First-principles data

With r2SCAN+D3, we obtain for TiS3 in P21/m (remark: the highest of several in any direction) a longitudinal-optical (LO) phonon frequency at the Brillouin zone center of 573 cm⁻¹. With r2SCAN+D4, we obtain for rhombohedral Bi$_2$Te$_3$ (remark: the highest of several in any direction) a longitudinal-optical (LO) phonon frequency at the Brillouin zone center of 144 cm⁻¹. Calculations on rock-salt EuSe in Fm-3m with vdW-DF3-opt2 (remark: the same as its TO mode, since it is a metal in this method) yield a longitudinal-optical (LO) phonon frequency at the Brillouin zone center of 147 cm⁻¹. In experiments on EuSe (Fm-3m), the zone-centre LO phonon is 182 cm⁻¹ (cubic, 300 K, IR measurement). Calculations on sulvanite (VCu$_3$S$_4$) with B3LYP (remark: the highest of several) yield a longitudinal-optical (LO) phonon frequency at the Brillouin zone center of 458 cm⁻¹. With BLYP, we obtain for SbSeI in No. 62 (remark: it relaxed far from the starting structure; the highest of several in any direction) a longitudinal-optical (LO) phonon frequency at the Brillouin zone center of 213 cm⁻¹. Calculations on TbPO4 in I41/amd with HSEsol (remark: the highest of several in any direction) yield a longitudinal-optical (LO) phonon frequency at the Brillouin zone center of 1216 cm⁻¹. With BLYP, we obtain for CdO in Fm-3m (remark: the same as its TO mode, since it is a metal in this method) a longitudinal-optical (LO) phonon frequency at the Brillouin zone center of 204 cm⁻¹. Measurements on it find a zone-centre LO phonon of 527 cm⁻¹ (cubic). With r2SCAN+rVV10, we obtain for perovskite KCoF3 in Pm-3m (remark: the highest of several; with PBEsol+U's ε∞) a longitudinal-optical (LO) phonon frequency at the Brillouin zone center of 533 cm⁻¹. With r2SCANh, we obtain for spinel ZnGa2O4 in Fd-3m (remark: the highest of several) a longitudinal-optical (LO) phonon frequency at the Brillouin zone center of 684 cm⁻¹. With HSE06+D3, we obtain for geikielite (TiMgO$_3$) in No. 148 (remark: the highest of several in any direction) a longitudinal-optical (LO) phonon frequency at the Brillouin zone center of 849 cm⁻¹. Calculations on monoclinic Ga$_2$S$_3$ with DFT (PBE) (remark: the highest of several in any direction) yield a longitudinal-optical (LO) phonon frequency at the Brillouin zone center of 409 cm⁻¹. Measurements on Ga2S3 (γ, F-43m) find a zone-centre LO phonon of 360 cm⁻¹ (298 K, infrared reflectivity). With DFT-LDA, we obtain for MnCoNiLi$_3$O$_6$ in No. 5 (remark: the highest of several in any direction) a longitudinal-optical (LO) phonon frequency at the Brillouin zone center of 626 cm⁻¹. With r2SCAN0, we obtain for 3R-CuLaO$_2$ (remark: the highest of several in any direction) a longitudinal-optical (LO) phonon frequency at the Brillouin zone center of 719 cm⁻¹. With DFT (PBE), we obtain for double perovskite WMgBa$_2$O$_6$ (remark: the highest of several) a longitudinal-optical (LO) phonon frequency at the Brillouin zone center of 674 cm⁻¹. With r2SCAN+U, we obtain for CrSc$_3$O$_6$ in No. 148 (remark: the highest of several in any direction; with HSE06's ε∞) a longitudinal-optical (LO) phonon frequency at the Brillouin zone center of 756 cm⁻¹. With RPBE, we obtain for Pb$_2$KCl$_5$ in No. 14 (remark: the highest of several in any direction) a longitudinal-optical (LO) phonon frequency at the Brillouin zone center of 213 cm⁻¹. Calculations on Mg3Al2Si3O12 in Ia-3d with BLYP (remark: the highest of several) yield a longitudinal-optical (LO) phonon frequency at the Brillouin zone center of 995 cm⁻¹. With RPBE, we obtain for kyawthuite (BiSbO$_4$) in No. 15 (remark: the highest of several in any direction) a longitudinal-optical (LO) phonon frequency at the Brillouin zone center of 664 cm⁻¹. Calculations on gurimite (V$_2$Ba$_3$O$_8$) with PBE0 (remark: the highest of several in any direction) yield a longitudinal-optical (LO) phonon frequency at the Brillouin zone center of 962 cm⁻¹. Calculations on CoRbF$_3$ in No. 221 with r2SCAN+rVV10 (remark: the highest of several; with PBEsol+U's ε∞) yield a longitudinal-optical (LO) phonon frequency at the Brillouin zone center of 482 cm⁻¹. With B3LYP, we obtain for PtSe$_2$ in No. 164 (remark: it relaxed far from the starting structure; the highest of several in any direction) a longitudinal-optical (LO) phonon frequency at the Brillouin zone center of 231 cm⁻¹. Calculations on α-MoO$_3$ with DFT (PBEsol) (remark: the highest of several in any direction) yield a longitudinal-optical (LO) phonon frequency at the Brillouin zone center of 1039 cm⁻¹. With revPBE+D3, we obtain for layered LiCoO2 in R-3m (remark: the highest of several in any direction) a longitudinal-optical (LO) phonon frequency at the Brillouin zone center of 642 cm⁻¹. With DFT-LDA, we obtain for xenotime ErPO$_4$ (remark: the highest of several in any direction) a longitudinal-optical (LO) phonon frequency at the Brillouin zone center of 1194 cm⁻¹. Calculations on xenotime YPO$_4$ with DFT (r2SCAN) (remark: the highest of several in any direction) yield a longitudinal-optical (LO) phonon frequency at the Brillouin zone center of 1181 cm⁻¹. With r2SCAN+rVV10, we obtain for Li$_2$GeO$_3$ in No. 36 (remark: the highest of several in any direction) a longitudinal-optical (LO) phonon frequency at the Brillouin zone center of 908 cm⁻¹. With RPBE, we obtain for anatase (TiO$_2$) (remark: the highest of several in any direction) a longitudinal-optical (LO) phonon frequency at the Brillouin zone center of 793 cm⁻¹. With optB88-vdW, we obtain for rock-salt EuS (remark: the same as its TO mode, since it is a metal in this method) a longitudinal-optical (LO) phonon frequency at the Brillouin zone center of 206 cm⁻¹. Experiment gives it a zone-centre LO phonon of 33 meV (approximate value). With BLYP, we obtain for KNb3O8 in Cmcm (remark: the highest of several in any direction) a longitudinal-optical (LO) phonon frequency at the Brillouin zone center of 947 cm⁻¹. Calculations on YLF (YLiF$_4$) with r2SCAN0 (remark: the highest of several in any direction) yield a longitudinal-optical (LO) phonon frequency at the Brillouin zone center of 597 cm⁻¹. With hybrid DFT (HSE06), we obtain for cubic SiP$_2$O$_7$ in No. 205 (remark: the highest of several) a longitudinal-optical (LO) phonon frequency at the Brillouin zone center of 1364 cm⁻¹. Calculations on zircon-type ScPO$_4$ with r2SCAN+D4 (remark: the highest of several in any direction) yield a longitudinal-optical (LO) phonon frequency at the Brillouin zone center of 1210 cm⁻¹.